Simulation summary

Formula, Symmetry, System, lab value, Functional, Result
MnTe, "Pnma, no. 62", -, -, r²SCAN+rVV10, net magnetization 0.00 μB/atom
Li2Ag2Sn, "R3m, no. 160", -, -, DFT-r2SCAN, volume 17.5 Å3/atom
Ag2HfCl4F2, "Fmmm, no. 69", -, -, DFT-r2SCAN, calculated minimum vertical gap between the valence and conduction bands 1.99 eV
spinel CoCr2O4, Fd-3m, -, "saturation moment per atom = 0.0257 μB (spinel, 4 K)", DFT-r2SCAN, net magnetization 0.43 μB/atom
CeTiS2, "P-3m1, no. 164", -, -, DFT-PBE, calculated Eg 0.00 eV
NaLiTeO4, "P2/c, no. 13", -, -, r²SCAN+rVV10, bulk modulus K 65 GPa
Fe3Co, "P4/mmm, no. 123", -, Fe3Co (phase not stated): saturation magnetisation = 2.504 T (298 K), DFT-r2SCAN, "maximum atomic magnetic moment μ_max 2.87 μ_B; magnetisation μ0M 2.48 T; absolute DOS spin polarization at EF 18 %; lowest energy among non-FM spin configurations, referenced to FM 220 meV per magnetic atom"
RbNaH2S2, I4/m, -, -, DFT-HSE06, volume 21.8 Å3/atom
NaBaAs, P-62m, -, -, DFT-r2SCAN, net magnetization 0.00 μB/atom
K3InF6, "P2_1/c, no. 14", -, -, DFT-PBE, net magnetization 0.00 μB/atom
NaBa2O, Cmme, -, -, DFT-r2SCAN, net magnetization 0.00 μB/atom
Mg3Ag8Ga5, "Cmmm, no. 65", -, -, DFT-r2SCAN, density 7.79 g/cm³; E_compound − E_competing phases 46 meV per atom; cohesive energy per atom 2.69 eV/atom; density of states at the Fermi energy 0.25 per eV per atom
Sr4N2Cl5, "Immm, no. 71", -, -, r²SCAN+rVV10, density 3.45 g/cm³; E_compound − E_competing phases 25 meV per atom; cohesive energy per atom 4.41 eV/atom
Cs2ReI6, "Fm-3m, no. 225", -, -, DFT-PBE, "maximum atomic magnetic moment μ_max 2.03 μ_B; magnetisation μ0M 0.00 T; lowest energy among non-FM spin configurations, referenced to FM -15 meV per magnetic atom"
Bi2ZnFeO6, "Pm, no. 6", -, -, r²SCAN+U, volume 13.2 Å3/atom
MnPtF6, "Fm-3m, no. 225", transition: Néel, -, "r²SCAN+U fit to orders, mean field", mean-field Néel temperature T_N from energy mapping 83 K
BaP2N4, "F-43m, no. 216", -, -, DFT-r2SCAN, shear modulus G 112.8 GPa; elastic modulus 283 GPa
MnBr2, P-3m1, -, -, r²SCAN+rVV10, energy of bipolar splitting 0.00 eV
MgMn3Te4, "P6_3/mmc, no. 194", -, -, DFT-r2SCAN, "maximum atomic magnetic moment μ_max 4.41 μ_B; magnetisation μ0M 0.00 T; lowest energy among non-FM spin configurations, referenced to FM -121 meV per magnetic atom"
Ca3O(CN2)2, "P-3m1, no. 164", -, -, DFT-r2SCAN, density 2.54 g/cm³; E_compound − E_competing phases 20 meV per atom; cohesive energy per atom 5.79 eV/atom
Li2CaCr2F8, P422, -, -, r²SCAN+U, "maximum atomic magnetic moment μ_max 2.78 μ_B; magnetisation μ0M 0.00 T; lowest energy among non-FM spin configurations, referenced to FM -379.7 meV per magnetic atom"
IrZnGa, "Fdd2, no. 43", -, -, DFT-PBEsol, calculated Eg 0.00 eV
Li2CrO3, Cm, -, -, r²SCAN+U, net magnetization 0.00 μB/atom
CsCu3Se3, "Pm-3n, no. 223", -, -, r²SCAN+rVV10, volume 22.3 Å3/atom
Ba3Cd2Sb2Te2, "R-3m, no. 166", -, -, DFT-HSE06, calculated minimum vertical gap between the valence and conduction bands 0.69 eV
RaMgAcTaO6, "P4_2/mmc, no. 131", -, -, DFT-r2SCAN, net magnetization 0.00 μB/atom
AgAuIn6Bi2, "P4mm, no. 99", -, -, DFT-r2SCAN, volume 27.1 Å3/atom
Co8O3(PO4)4Cl, P1, -, -, r²SCAN+U, calculated Eg 1.58 eV
CoO2, Pa-3, "double counting: following, kelvin: 600", -, PBEsol+DMFT at 600 K, "proportion of states on the magnetic ions at the poorer edge of the DMFT band gap, defined as 0 if the gap is absent or set by a broad band 54 %; average long-lived magnetic moment of the Co atoms from DMFT 2.9 μ_B"
NaCuPdBr6, "R3, no. 146", -, -, r²SCAN+rVV10, net magnetization 0.00 μB/atom
BaLuAuSe3, "Cmcm, no. 63", -, -, r²SCAN+rVV10, formation energy from the elements -1.69 eV/atom
Li3SbS3, "R3c, no. 161", -, -, r²SCAN+rVV10, net magnetization 0.00 μB/atom